Calculated properties

Ga dangling bond (backed by two As and one O) with added SH near the interface of Al2O3 on cation-terminated In0.5Ga0.5As(001), 0.4 Å below interface 1 on the In₀.₅Ga₀.₅As side, top Al₂O₃/cation-terminated In₀.₅Ga₀.₅As(001) interface by HISS (remark: one site in one model; shallow levels aren't counted; a lower structure may be missing) => equilibrium defect charge state across the full band gap of In₀.₅Ga₀.₅As 0.00 e